Computed values

DFT-r2SCAN predicts that a Pt₃Pb/Ga₂AsP(001) stack has a specific interfacial energy of -0.25 J m⁻².

r²SCAN+rVV10 with HSE06 band edges predicts that a zirconium(0001) (P6₃/mmc)/boron nitride (0001) (P6₃/mmc) Schottky contact (remark: this method failed a lab check: a barrier's change between two metals on one substrate) has an electron injection barrier of 1.96 eV and a hole injection barrier of 3.56 eV.

DFT-r2SCAN gives a crystalline Rh₃Cr/hafnium oxide stack, with 7 O/nm² at the interface (remark: a learned potential made the glass) a work function of the separated electrode of 6.041 eV and an unrelaxed W_sep of 2.009 J m⁻².

r²SCAN+rVV10 gives Zr₅Ge₃(101̄1) (P6₃/mcm) deposited on titanium digermanide (111) (Fddd) a W_sep of 3.15 J m⁻², a d_min (film–substrate) of 2.62 Å and a contact potential difference of -1.05 eV.

DFT-r2SCAN predicts that Sc3W on amorphous SiO2 (remark: a learned potential made the glass) has an effective work function of 3.265 eV, a work function of the separated electrode of 3.004 eV and an unrelaxed W_sep of 3.890 J m⁻².

DFT-r2SCAN predicts that a crystalline WAlN₂/hafnium oxide stack, with 7 O/nm² at the interface (remark: a learned potential made the glass; this method failed its lab check) has an effective work function of 4.886 eV.

r²SCAN+rVV10 with HSE06 band edges gives the NaTmS₂(0001) (R3̄m)/Sr₂PdO₃(001) (Immm) interface (remark: 4f levels left out) a VBO (NaTmS₂ relative to Sr₂PdO₃) of -0.88 eV and a CBO (NaTmS₂ relative to Sr₂PdO₃) of 0.26 eV.

r²SCAN+rVV10 gives YPd₃(110) (Pm3̄m) deposited on hafnium oxide (110) (Pca2₁) a d_min (film–substrate) of 2.20 Å and an interface dipole Δ of 0.35 eV.

r²SCAN with hybrid band edges gives Hf₀.₉P₀.₁O₂.₀₅ on SiGe₃ (remark: a learned potential made the glass; this method failed its lab check) a CBO (Hf₀.₉P₀.₁O₂.₀₅ relative to SiGe₃) of 2.547 eV and a VBO (SiGe₃ relative to Hf₀.₉P₀.₁O₂.₀₅) of 3.034 eV.

DFT-r2SCAN predicts that Ni3Ge on InP(001) has a specific interfacial energy of 0.68 J m⁻².

r²SCAN with HSE06 band edges predicts that a lead/diamond(001) stack (remark: this method failed its lab check) has an electron injection barrier of 4.35 eV and a hole injection barrier of 0.94 eV. Measurements on Pb on C (diamond) find a Schottky barrier for holes of 0.8 eV ((001) face, hydrogen-terminated surface, I-V).

r²SCAN+rVV10 gives F-43m BN(110) on P3221 SiO2(10-10) a d_min (film–substrate) of 1.42 Å and an interface dipole Δ of -1.57 eV.